Calculations on a P substitutional on O (PO) in α-quartz SiO2 with DD-RSH-CAM (remark: the carriers may be the host's own; a charge may not be stable; the host's gap may be too wide; this method missed its lab check) yield a trap level Et − Ev (4+/3+) of 2.69 eV and a trap depth Ec − Et (4+/3+) of 8.28 eV.
Calculations on Al on Ga's site in wurtzite GaN (P63mc) (charge 0, C3v symmetry, local vibrational mode: the highest of 2, 2-fold degenerate, in a phonon gap) with PBEsol at r²SCAN's lattice (remark: its lab check passed, but had no case like this) yield an ω_harm of 382 1/cm.
Calculations on HfF3 on the mixed hafnium/nitrogen-terminated HfN (100) surface with rev-vdW-DF2 (remark: this method missed its lab check on binding energies) yield a Gibbs free energy change on adsorption (harmonic) at 200 °C and 10 Pa of -2.21 eV, a Gibbs free energy change on adsorption (harmonic) at 300 °C and 10 Pa of -1.93 eV and a Gibbs free energy change on adsorption (harmonic) at 400 °C and 10 Pa of -1.65 eV.
Calculations on a Ga atom (bonded to 4 O at 1.82 to 1.90 Å) in amorphous form of Ga2O3 (no defects, quench #7) with HSE06 on r²SCAN geometries (remark: such values missed their lab check; a learned potential made the glass) yield a ⁷¹Ga quadrupolar coupling constant C_Q of 20.6 MHz.
Calculations on Zn diffusion via vacancies in Nb2N (P-31m, #162) (on the Nb sublattice, in a pair with one Nb vacancy) with optB86b-vdW on r²SCAN geometries (remark: not checked against measurements) yield a vacancy–solute binding energy, positive for attraction of 0.17 eV.
With DFT-HSE06, we obtain for an interstitial K atom (K_i) in hexagonal GeO2 (at the lowest point of the migration energy curve) (remark: not checked against measurements) a relaxation volume of the defect with charge +1, electron chemical potential at the VBM of 28.5 Å3 and a relaxation volume ΔV_rel of the +1 charge state, Fermi energy at the conduction band edge of 37.4 Å3.
With r²SCAN+rVV10, we obtain for V_O near the interface of amorphous Al2O3 deposited on monolayer WSe2 (2.1 Å into the amorphous Al2O3 from interface 1, total charge +1, reaction: H in the O vacancy → the vacancy + H on a nearby anion) (remark: one path at one site in one model; may include a change elsewhere in the stack; an end point may not be fully relaxed; the end is hardly a minimum; not checked against measurements) an Ea,rev of 0.00 eV.
With rev-vdW-DF2, we obtain for the transfer of one iodine atom from ScI3* to the surface, leaving ScI2*, on Al3Sc(111) (Al/Sc-terminated, 3.4 preadsorbed CH3CH(CH2)CH3/nm²) (1.16 nm² of surface per periodic cell) (remark: this method missed its lab check on clean surfaces' barriers; the layer rearranges into a higher form than its reference, and a lower one may exist; the barrier may be too high, as the path starts above the reactants' lowest state; the saddle has no imaginary mode on a rigid slab) a barrier height from the adsorbed reactant to the transition state of 0.36 eV.